Simulation summary

WC run on rhombohedral BTO finished: E_form = -3.19 eV atom⁻¹ [measured: BaTiO3 (P4mm): formation enthalpy -397.6 kcal/mol (298 K)]
DFT (PBEsol) run on cubic strontium ferromolybdate finished: E_form = -2.41 eV atom⁻¹
DFT-LDA run on trigonal WCoSi (space group P3_112) finished: E_form = -0.15 eV atom⁻¹
MS2 run on cubic TiMo (space group Pm-3m) finished: E_form = 0.00 eV atom⁻¹
DFT (PBE) run on trigonal TaW3S4Se4 (space group P3m1) (remark: doubtful: it includes the strain energy of another functional's geometry) finished: E_form = -0.74 eV atom⁻¹
AM05 run on cubic FeNi2 (space group Fd-3m) finished: E_form = 0.13 eV atom⁻¹
DFT (PBEsol) run on LiBiO3 (space group R-3c) finished: E_form = -1.21 eV atom⁻¹
DFT (PBEsol) run on orthorhombic ordered Mg0.5Zn0.5O (space group Pmn2_1) finished: E_form = -2.10 eV atom⁻¹